DFT results

compound & symmetry & system & theory & remark & result \\
\hline
NaZnCl$_3$ & R$\bar{3}$, No. 148 & - & r2SCAN meta-GGA & - & volume 22 Å³/atom \\
RbZnP & P$\bar{6}$m2, No. 187 & - & MACE-MPA-0+D3(BJ) (machine-learned potential) & - & shear modulus (Hill average) 24.16 GPa; Young's modulus (Hill average) 60.04 GPa; elastic constant C11 104.6 GPa; elastic constant C12 42.03 GPa; elastic constant C13 10.80 GPa; elastic constant C33 49.92 GPa \\
LiZnPO$_4$ & I$\bar{4}$, No. 82 & - & r2SCAN meta-GGA & - & formation energy -2.3 eV/atom \\
Ba$_3$MgO$_4$ & Pmmm, No. 47 & - & rigid-ion Morse (force field) & - & lowest optical phonon at the zone centre (negative if imaginary) -248.7 cm⁻¹ \\
MgHgTe$_2$ & I$\bar{4}$2d, No. 122 & under an applied pressure of 3 GPa & EV93 & - & mean electronic relative permittivity 7.556; long-wavelength refractive index (mean over directions) 2.749 \\
In$_4$AlP$_3$Sb$_2$ & Imm2, No. 44 & - & DFT-LDA & - & formation energy -0.2 eV/atom \\
Ru2CoAl3 & P4/mmm & - & r2SCAN meta-GGA & - & density of states within about 0.2 eV of the Fermi level 0.607 states/eV per atom; shear modulus (Hill average) 122.6 GPa; Young's modulus (Hill average) 308.1 GPa; elastic constant C11 342.6 GPa; elastic constant C12 138.3 GPa; elastic constant C13 145.3 GPa \\
MoAu$_3$ & R$\bar{3}$m, No. 166 & - & r2SCAN meta-GGA & - & calculated band gap 0.0 eV \\
ZrS & P4/nmm, No. 129 & -1.6% equibiaxial strain in (110) & rSCAN & - & density of states within about 0.2 eV of the Fermi level 0.634 states/eV per atom; energy relative to the unstrained cell 9.608 meV/atom; mean in-plane stress, positive in tension -5.491 GPa \\
Ag$_3$Tl$_3$Te$_5$Se & Cm, No. 8 & - & r2SCAN+SOC & doubtful: it includes the strain energy of another functional's geometry & energy of mixing from AgTlSe2 and AgTlTe2 in the R-3m structure 2.862 meV/atom \\
cubic Si$_3$N$_4$ & - & +3% equibiaxial strain in (111) & AM05 & - & lowest optical phonon at the zone centre (negative if imaginary) 292.5 cm⁻¹ \\
Sr$_3$Ca$_3$CoCu$_2$Al$_3$ & Cm, No. 8 & under an applied pressure of 1 GPa & r2SCAN+rVV10 & - & volume 29 Å³/atom \\
Ag$_4$Al$_3$ & Immm, No. 71 & +2% equibiaxial strain in (001) & DFT (PBEsol) & - & calculated band gap 0.0 eV \\
MgZrIrTl & F$\bar{4}$3m, No. 216 & - & HSE06 hybrid DFT & - & electron effective mass 0.89 m_e \\
SrPb$_4$Se$_2$S$_3$ & Immm, No. 71 & - & DD-r2SCANH & - & calculated band gap 1.5 eV \\
W$_2$GeSi$_3$ & Amm2, No. 38 & - & DFT-LDA & doubtful: it includes the strain energy of another functional's geometry & formation energy -0.3 eV/atom \\